1. gaseous CuCp2⁺, singlet, rearranged, cation of: bis(cyclopentadienyl)copper: ωB97X-D3(BJ) Hirshfeld charge of the copper atom 0.52 e
2. gaseous CuCp(CNMe)⁻, doublet, anion of: (cyclopentadienyl)(methyl isocyanide)copper: ωB97X-D3(BJ) (remark: the ion is at best metastable) Hirshfeld charge of the copper atom 0.29 e, charge on the Cp moiety from Hirshfeld population analysis -0.70 e, Hirshfeld charge on the methyl isocyanide ligand -0.59 e, Hirshfeld spin population on the Cu atom 0.14, Hirshfeld spin population of the cyclopentadienyl (Cp) group 0.03, Hirshfeld spin population on the methyl isocyanide ligand 0.83
3. gaseous CuClBr, name: bromochlorocopper: ωB97X-D3(BJ) Hirshfeld charge of the copper atom 0.50 e, Hirshfeld charge of the chlorine atom -0.29 e, Hirshfeld charge of the bromine atom -0.21 e, Hirshfeld spin population on the Cu atom 0.52, Hirshfeld spin population on the Cl atom 0.20, Hirshfeld spin population on the Br atom 0.28
4. gaseous CuClBr⁺, singlet, rearranged, cation of: bromochlorocopper: ωB97X-D3(BJ) Hirshfeld charge of the copper atom 0.67 e, Hirshfeld charge of the chlorine atom 0.11 e, Hirshfeld charge of the bromine atom 0.22 e